Simulation summary

Calculations on the Si-terminated C54 TiSi₂(111) slab with Sc substituted at one Si site 3.1 Å below the surface (axes chosen so that a < b < c) with rev-vdW-DF2 (remark: this method missed its lab check on pure metals; the clean surface is partly reconstructed) yield a ΔE_sub (Sc from Sc(s), Si to Si(s)) of 0.54 eV and an E_segr from a like site at 4.4 Å depth to this site (negative if exothermic) of -0.38 eV.